First-principles data

alpha-quartz silica, vacancy-carbon pair (Vac_O–C_Si), charge -2, atom: O with 1 C at 1.45 Å and 1 Si at 1.61 Å, 1.3 Å from the defect
functional: DFT (r2SCAN)
O Bader charge q (ground state): -1.38 e
change in O Bader charge relative to the perfect crystal: 0.24 e

amorphous Al₂O₃ with 7.2 OH groups/nm², surface O atom (bonded to H and 2 Al; donating an H bond to O; 2.5 Å below the adsorbate-free surface's top heavy atom) beside intact adsorbed WOCl4, at a coverage of 0.90/nm²
functional: r2SCAN on r2SCAN+rVV10 geometries
remark: one small patch, and a learned potential made the glass; the surface is metastable, as it has a lower form; a bond of the surface opens
ground-state q_Bader(O): -1.58 e
Q_Bader of O (final state, incl. core-hole charge): -0.93 e